a shorted capacitor of wurtzite Al0.67Sc0.33N (0001) between Mo(110) electrodes, 8 cation planes thick, ordered alloy with zigzag chains of the rarer cation, bcc Mo strained to fit the film, abrupt single-domain model, with 1/3 N removed and 1/3 O added for each outermost cation at its top interface, polarized away from the top interface by PBEsol on r2SCAN+rVV10 geometries (remark: not checked against measurements; includes any change in the interface's reconstruction) → energy change from the stoichiometric interface (relative to N2 and O2 at 0 K, uncorrected) -2.44 eV per N replaced